First-principles data

cyclo-C(CH$_2$O)CHCHCHCH adsorbed on Ir(100)
functional: rev-vdW-DF2
d(O_ads–Ir_surf), shortest: 2.10 Å
d(C_ads–Ir_surf), shortest: 2.14 Å
d_O–C of the adsorbed species: 1.44 Å
largest C-C bond length inside the adsorbate: 1.52 Å